DFT results

When CaMgSi2P4 (I-4) is calculated with r2SCAN meta-GGA, the harmonic mean of the directional hole effective masses is 0.522 m_0.
We ran PET-OMAD-S (machine-learned potential) on a neutral Zr-on-W antisite in Zr-V-W compound ZrV4W (F-43m) (24-atom supercell, referenced to the pure elements) and found that its defect formation energy is 0.45 eV.
We ran DFT (PBEsol) on vanadium incorporated on the Ti sublattice (13-fold site) in Ti-Rh-Co compound Ti4Rh3Co (P4/mmm) (1/16 substitution) and found that its ΔE_sub is 0.91 eV.
When Se substituting for S (3-fold site) in Tl2Cu2ZrS4 (P-1) (1 in 12) is calculated with r2SCAN meta-GGA, the calculated max. energy gap near EF is 0.425 eV and the calculated E_LUMO − E_HOMO is 0.425 eV.
When the (1 0 0) facet of Cs2Sb (cesium antimonide) (Pnma) (16.0 Å thin film) is calculated with HSE06 hybrid DFT, the E_vac − E_CBM is 1.09 eV.
When the Mo-W-Cr compound Mo3W5Cr (Imm2) is calculated with HSE06 hybrid DFT, the D(E) averaged from about 0.4 eV below to about 0.4 eV above EF is 0.391 states/eV per atom and the Mo8Cr–W8Cr mixing energy (I4/mmm endmembers as reference) is -8.758 meV/atom.
We ran HSE06 hybrid DFT on a neutral Tl-on-K antisite in KTl2TaSe4 (I-42m) (32-atom cell) and found that its calculated max. energy gap near EF is 2.916 eV and its calculated E_LUMO − E_HOMO is 2.916 eV.
When Bi2Sb3GaTe9 (Cm) is calculated with rVV10, the E_f is -0.15 eV/atom.
When the (0 0 1) facet of Mg-Y-Ag compound Mg5YAg6 (P2/m) (14.2 Å thin film) is calculated with PET-OMat-S (machine-learned potential), the specific surface energy is 0.74 J/m².
We ran HISS on the La-Ti-Ni compound LaTi7Ni4 (I-4m2) (dopant pair: middle) and found that its D(E) averaged from about 0.4 eV below to about 0.4 eV above EF is 0.775 states/eV per atom.
When S incorporated on the N sublattice (site 8 of 8) in Sc5In3N8 (scandium indium nitride) (P4mm) (12.5% S doping) is calculated with r2SCAN meta-GGA, the calculated E_LUMO − E_HOMO is 0.000 eV.
When a neutral Zn-on-Sn antisite (site 2 of 3) in Sr-Ca-Zn-Sn compound Sr2CaZn3Sn4 (P-4m2) (supercell size: 30 atoms) is calculated with HSE06 hybrid DFT, the D(E) averaged from about 0.4 eV below to about 0.4 eV above EF is 0.252 states/eV per atom.